## HgPb3Te4 (space group P1), P1 atomic arrangement with 46% mixed pairs
DFT-PBEsol results
energy difference ΔE with respect to the C2/m ordered configuration: -2.401 meV/atom

## Cd5S2Se2Te (space group P1), Cm atomic arrangement with 47% mixed pairs
DFT-HSE06 results
remark: doubtful: it includes the strain energy of another functional's geometry
energy difference ΔE with respect to the C2/m ordered configuration: 0.563 meV/atom

## SnPtSe3 (space group P-1), P-1-ordered
r2SCAN+rVV10 results
remark: doubtful: two programs disagree under rev-vdW-DF2
energy difference ΔE with respect to the C2/m ordered configuration: -34.82 meV/atom

## Ba2OHI (space group P-1), P-1 atomic arrangement with 57% mixed pairs
DFT-HSE06 results
remark: doubtful: it includes the strain energy of another functional's geometry
energy difference ΔE with respect to the C2/m ordered configuration: -1.315 meV/atom

## TiHfSe4 (space group C2)
DFT-r2SCAN results
remark: doubtful: it includes the strain energy of another functional's geometry
energy difference ΔE with respect to the C2/m ordered configuration: -0.008 meV/atom

## Sb4As2SeS2 (space group P-1), P-1-ordered
DFT-r2SCAN results
remark: doubtful: it includes the strain energy of another functional's geometry
energy difference ΔE with respect to the C2/m ordered configuration: -0.462 meV/atom

## SnPbTe2 (space group C2/m)
DFT (LDA) results
remark: doubtful: it includes the strain energy of another functional's geometry
energy difference ΔE with respect to the C2/m ordered configuration: 0.331 meV/atom

## Cs2NaLi2Br5 (space group P1), Cm order
DFT-HSE06 results
remark: doubtful: it includes the strain energy of another functional's geometry
energy difference ΔE with respect to the C2/m ordered configuration: 46.45 meV/atom

## Al5CoRh2W2 (space group P-1), P-1-ordered
DFT-HSE06 results
remark: doubtful: it includes the strain energy of another functional's geometry
energy difference ΔE with respect to the C2/m ordered configuration: 2.113 meV/atom

## Al2Tl4MgCa2 (space group P-1), P-1 atomic arrangement with 33% mixed pairs
DFT-r2SCAN results
remark: doubtful: it includes the strain energy of another functional's geometry
energy difference ΔE with respect to the C2/m ordered configuration: 24.85 meV/atom

## CaSrSe4 (space group Imma)
BEEF-vdW results
remark: doubtful: it includes the strain energy of another functional's geometry
energy difference ΔE with respect to the C2/m ordered configuration: -1.253 meV/atom

## Nb2PtS6 (space group P-1), P-1-ordered
optB88-vdW results
remark: doubtful: it includes the strain energy of another functional's geometry
energy difference ΔE with respect to the C2/m ordered configuration: 2.845 meV/atom

## PbZrSr2O6 (space group Pmna)
TPSSh results
remark: doubtful: it includes the strain energy of another functional's geometry
energy difference ΔE with respect to the C2/m ordered configuration: 2.816 meV/atom

## CrVB2 (space group Pm)
SevenNet-0 (machine-learned potential) results
energy difference ΔE with respect to the C2/m ordered configuration: -0.384 meV/atom

## Zn6AuCuIr4 (space group C2/m), Immm-ordered
PET-MAD-S 1.6 (machine-learned potential) results
energy difference ΔE with respect to the C2/m ordered configuration: -4.265 meV/atom

## MgPbSe2 (space group Cm)
GAM results
remark: doubtful: it includes the strain energy of another functional's geometry
energy difference ΔE with respect to the C2/m ordered configuration: -11.34 meV/atom

## HfSnSe4 (space group P-1), P-1 order with 50% unlike pairs
rVV10 results
energy difference ΔE with respect to the C2/m ordered configuration: -9.629 meV/atom

## Y2Ag2MgGa2 (space group P1), Cm order
r2SCAN+D3(BJ)-ATM results
remark: doubtful: it includes the strain energy of another functional's geometry
energy difference ΔE with respect to the C2/m ordered configuration: 36.12 meV/atom

## ZrSeTe (space group P21/m)
PET-MAD-S 1.6 (machine-learned potential) results
remark: doubtful: it includes the strain energy of another functional's geometry
energy difference ΔE with respect to the C2/m ordered configuration: 2.314 meV/atom